Calculated properties

MnNaP in P4/nmm, #129, (100) face, d_slab = 5.6 Å | DFT (r2SCAN) | WF 2.86 eV
Ge6Si in C2/m, #12, (001) face, d_slab = 9.2 Å, hydrogen termination | DFT (PBE) | electron affinity (EA) 3.65 eV
AlPt3 in P4/mbm, #127, point defect Zn_Pt (site 1 of 3), x_Zn = 8.33% | DFT (r2SCAN) (remark: doubtful: the cells may differ in a second way, such as a distortion that only some of them made, so their differences needn't come from the stated change) | average nearest-neighbor distance at the 12-coordinate dopant site 2.771 Å
Cd2SrSb2, (11-20) surface slab, ca. 9 Å thick, outermost antimony exchanged for phosphorus | PBE+D3(BJ) | calculated smallest direct gap 0.455 eV